## monoclinic MgHg2STe2 (Cm), phosphorus incorporated on the tellurium sublattice (next to 3 Hg and 1 Mg), 1 in 12
SG4 results
remark: doubtful: it includes the strain energy of another functional's geometry
substitution energy: 1.23 eV

## tetragonal AuAl (I4/mcm), nickel incorporated on the aluminum sublattice, 1 in 16
HSE06 results
substitution energy: 1.62 eV

## YAlGeO5 (Pbam), F substituting for O (next to 2 Ge), 1 in 20
N12 results
remark: doubtful: it includes the strain energy of another functional's geometry
substitution energy: 1.55 eV

## trigonal HfTaSnSe6 (P3m1), vanadium incorporated on the tantalum sublattice, 1 in 4
rev-vdW-DF2 results
substitution energy: 0.07 eV

## A15 Nb3Te, phosphorus incorporated on the tellurium sublattice, 1 in 8
r2SCAN results
substitution energy: -0.92 eV

## hexagonal La2O3 (P-3m1), selenium incorporated on the oxygen sublattice (6-fold site), 1 in 18
MACE-MPA-0 (machine-learned potential) results
substitution energy: 3.00 eV

## tetragonal Mg4Co (I4/m), cadmium incorporated on the magnesium sublattice, 1 in 20
PBEsol results
substitution energy: -0.17 eV

## 1T-VS2 (P-3m1), Sc substituting for V, 1 in 9
r²SCAN+D3(BJ) results
substitution energy: -1.40 eV

## A15 V3Au (Pm-3n), zinc incorporated on the gold sublattice, 1 in 8
r2SCAN results
substitution energy: -0.05 eV

## tetragonal Ba2AgZn7 (P-4m2), cadmium incorporated on the zinc sublattice (site 3 of 5), 1 in 28
r2SCAN results
substitution energy: -0.08 eV

## hexagonal Mn3Fe2Ge3 (P63/mcm), molybdenum incorporated on the iron sublattice, 1 in 8
HSE06 results
substitution energy: -0.24 eV

## hexagonal BaIr2In9 (P6/mmm), tin incorporated on the indium sublattice (10-fold site), 1 in 18
vdW-DF-cx results
remark: doubtful: it includes the strain energy of another functional's geometry
substitution energy: 0.14 eV

## orthorhombic Y3AlO6 (Cmc21), cobalt incorporated on the aluminum sublattice, 1 in 4
HSE06 results
substitution energy: 4.64 eV

## tetragonal Ba2MgAu4Si3 (P-4m2), arsenic incorporated on the silicon sublattice (4-fold site), 1 in 12
PBEsol results
substitution energy: -0.44 eV

## orthorhombic MgCu2SiS4 (Pmn21), rhenium incorporated on the copper sublattice, 1 in 8
LDA results
remark: doubtful: it includes the strain energy of another functional's geometry
substitution energy: 4.56 eV

## tetragonal BeZnS2 (I-42d), gallium incorporated on the zinc sublattice, 1 in 8
PBEsol+D3(BJ) results
remark: doubtful: it includes the strain energy of another functional's geometry
substitution energy: 1.65 eV

## orthorhombic Ag2CdSnS2Se2 (Fmm2), bromine incorporated on the sulfur sublattice, 1 in 8
r2SCAN results
substitution energy: 0.33 eV

## orthorhombic SrCaInN (Cmcm), barium incorporated on the calcium sublattice, 1 in 8
HSE06 results
substitution energy: 1.04 eV

## ZrNbO4F (P2221), S substituting for O (next to 1 Nb), 1 in 16
SevenNet-0 (machine-learned potential) results
substitution energy: 3.02 eV

## trigonal ScCo2ZnGe2 (P-3m1), cadmium incorporated on the zinc sublattice, 1 in 6
LDA results
remark: doubtful: it includes the strain energy of another functional's geometry
substitution energy: 1.40 eV

## TiS2 (I41/amd), Sc substituting for Ti, 1 in 8
HSE06 results
substitution energy: -0.18 eV

## L12 CoPt3, molybdenum incorporated on the platinum sublattice, 1 in 24
r2SCAN results
remark: doubtful: it includes the strain energy of another functional's geometry
substitution energy: -0.11 eV

## orthorhombic BaGa4O7 (Pmn21), cadmium incorporated on the gallium sublattice (site 1 of 2), 1 in 16
SevenNet-l3i5 (machine-learned potential) results
substitution energy: 3.68 eV

## monoclinic MoAs2 (C2/m), silicon incorporated on the molybdenum sublattice, 1 in 12
HSE06 results
substitution energy: 3.35 eV

## monoclinic Y8Sb3Te4 (C2/m), selenium incorporated on the tellurium sublattice (site 3 of 3), 1 in 8
HSE06 results
substitution energy: -0.86 eV

## monoclinic SbSI (C2/m), tellurium incorporated on the iodine sublattice, 1 in 12
PBEsol results
remark: doubtful: it includes the strain energy of another functional's geometry
substitution energy: 1.65 eV

## Ba2IrO4 (I4/mmm), Ca substituting for Ba, 1 in 10
r²SCAN+SOC results
remark: doubtful: it includes the strain energy of another functional's geometry
substitution energy: 0.24 eV

## trigonal Tl2ZrF6 (P-3m1), indium incorporated on the thallium sublattice, 1 in 6
PBEsol results
substitution energy: 0.40 eV

## tetragonal AuGa2Se4 (P-42m), germanium incorporated on the gallium sublattice, 1 in 8
PET-OMat-S (machine-learned potential) results
substitution energy: 0.55 eV

## In5AlAs3Sb3 (Pm), Cd substituting for In (site 4 of 5), 1 in 10
r²SCAN+rVV10 results
substitution energy: 0.75 eV

## tetragonal WSi (P4/nmm), arsenic incorporated on the silicon sublattice, 1 in 16
vdW-DF-C09 results
remark: doubtful: it includes the strain energy of another functional's geometry
substitution energy: 0.97 eV

## MgHg4Te5 (Cm), Br substituting for Te (site 5 of 5), 1 in 15
vdW-DF results
remark: doubtful: it includes the strain energy of another functional's geometry
substitution energy: -0.62 eV